compound & space group & system & theory & DOS near E_F (about ±0.2 eV) [states/eV per atom] & mean magnitude of the group velocity on the Fermi surface [10⁵ m/s] \\
\hline
hexagonal close-packed zinc & - & at a pressure of 4 GPa & PBE+D3(BJ) & 0.174 & 14.65 \\
TiCu & P-6m2 & at a pressure of 4.5 GPa & SCAN & 1.036 & 3.043 \\